Calculated properties

Compound & Symmetry & Functional & Average unscreened plasma frequency [eV] \\
\hline
YFeIr & Imma & r2SCAN, from the Fermi surface & 3.87 \\
NiBi$_6$Br & Cm & r2SCAN+rVV10, from the Fermi surface & 2.20 \\
LuZnSn & P63/mmc & r2SCAN, from the Fermi surface & 2.63 \\
RuGaAl & I4mm & r2SCAN, from the Fermi surface & 0.81 \\